Calculated properties

| compound | space group | system | theory | result |
|---|---|---|---|---|
| arsenic pentoxide | P2<sub>1</sub>2<sub>1</sub>2<sub>1</sub> | at 600 K | DFT-r2SCAN | median group velocity of heat-carrying phonons along the direction of highest thermal conductivity 2.5 km s⁻¹; median lifetime of phonons carrying heat along the best-conducting direction 2.5 ps |
| CaGe(BO<sub>3</sub>)<sub>2</sub> | R-3 | at 600 K | DFT-r2SCAN | intragranular κ<sub>lat</sub> along the a axis (grain size 100 nm) 6.0 W m⁻¹ K⁻¹; b-axis κ<sub>ph</sub> within one 100 nm crystallite 6.0 W m⁻¹ K⁻¹; c-axis κ<sub>ph</sub> within one 100 nm crystallite 2.9 W m⁻¹ K⁻¹ |